DFT results

Calculations on CuAuSe4 in #13 with r²SCAN yield an interband transition threshold of 0.49 eV, a total solar absorptance of an opaque surface of 55 %, a light transmittance τv of a 10 nm layer of 35 %, a spectral width of the hyperbolic regime of 0.00 eV and an absorptive part ε2 of the interband dielectric function averaged from 800 to 2500 nm of 18.

With r²SCAN, we obtain for Na4Zn2GeSi in Amm2 an interband transition threshold of 0.32 eV, a total solar absorptance of an opaque surface of 56 %, a light transmittance τv of a 10 nm layer of 18 %, a spectral width of the hyperbolic regime of 0.00 eV and an absorptive part ε2 of the interband dielectric function averaged from 800 to 2500 nm of 3.7.